First-principles data

Crystal	System	Theory	Remark	Result
substitutional I at the Nb site 4.1 Å below the Si-terminated NbSi2(10-12) surface	I relaxes off the site	BEEF-vdW on rescaled rev-vdW-DF2 geometries	the same calculation in rev-vdW-DF2 missed its lab check on pure metals; a host atom moved far off its site	substitution energy ΔE_sub (I source: HI gas minus 0.5 H2, Nb sink: solid Nb) 6.41 eV
amorphous In-Ga-Zn oxide (In:Ga:Zn = 1:1:4)	O atom (bonded to 1 Ga and 2 Zn at 1.82 to 2.08 Å), defect-free, quenched sample 1	r2SCAN with semicore states	such values missed their lab check; a learned potential made the glass	C_Q(¹⁷O) 3.51 MHz
HF2⁻-induced Si–Si bond breaking in water at a SiH2-Si edge position of the H-passivated Si10 cage mimicking Si(100)	3 further explicit waters, etchant at 1 mol/L, associative path	LC-ωPBE-D3(BJ)/SMD//B3LYP-D4	this method missed its lab check; the change with temperature is unreliable; rough, as its top isn't a saddle; B3LYP-D4 and ωB97M-V disagree, so the saddle may be misplaced	log10 of the per-bond transition state theory rate in s⁻¹ at 80 °C in 1 M etchant -6.6
a-InGaZnO (In:Ga:Zn = 1:3:6)	O atom (bonded to 2 In and 2 Zn; 3.04 Å from the defect) at an O vacancy (charge 0; the missing O was bonded to 4 Zn; nearest metals Zn at 1.6 Å, Zn at 1.7 Å, Zn at 1.8 Å, Zn at 1.9 Å and Zn at 2.7 Å)	LAK on r2SCAN geometries	such values missed their lab check; a learned potential made the glass	C_Q(¹⁷O) 1.54 MHz
clean Ru(0001) surface	reaction [C2H5O]* + Hf(MeCp)2Me(OMe) → Me* + [C2H5O]Hf(MeCp)2(OMe) (Hf(MeCp)2Me(OMe) = methoxo(methyl)bis(methylcyclopentadienyl)hafnium) at a full inhibitor layer of ethanol (bound by EtOH → C2H5O* + ½ H2; 5.7 per nm²), 1.57 nm² cell	r2SCAN+rVV10	not checked against measurements; an unconfirmed saddle	saddle-point energy relative to the isolated reactants 1.31 eV; E_TS − E_IS, with the adsorbed state as initial state (IS) 1.90 eV
methylated amorphous SiO2 (a model of SiOCH), with 2.8 Si-CH3 and 1.4 OH per nm²	reaction O-H* + RuO4 → O-RuO3(OH)*, 1.45 nm² cell, gas at 10 Pa	transition-state theory on ωB97M-V//r2SCAN+rVV10	r2SCAN+rVV10 missed its lab check on sticking probabilities; a lower, reacted state exists; one patch of a glass that a learned potential made; the slab may have a lower form; with estimated vibrations	log10(k/s⁻¹) from the adsorbed state at 250 °C -2.6
substitutional Cu (Ru site, 2.2 Å deep) in Ru/Si-terminated RuSi(110) (CsCl prototype)	-	r2SCAN+rVV10 on rescaled rev-vdW-DF2 geometries	the same calculation in rev-vdW-DF2 missed its lab check on pure metals	E_sub (Cu replacing Ru, solid Cu and Ru as references) 1.89 eV; energy of the impurity at this site relative to the same kind of site 4.2 Å deep (negative means more stable here) -0.60 eV
β-phase Si3N4 (0001) surface functionalized with OH at 6.0 groups/nm² and NH at 6.0 groups/nm²	etch step (*N)2(*NH)SiF + HF(g) → (*N)2SiF2···*NH2 (HF adding across the Si-N back bond (to *NH)), 1.50 nm² cell	HSE06-D3(BJ)//r2SCAN+rVV10	r2SCAN+rVV10 missed its lab check on barriers; the surface is metastable, as it has a lower form	E(TS) − E(adsorbed reactants) 1.24 eV; ΔE_TS vs. isolated reactants 0.85 eV; backward activation energy E_a,b 0.44 eV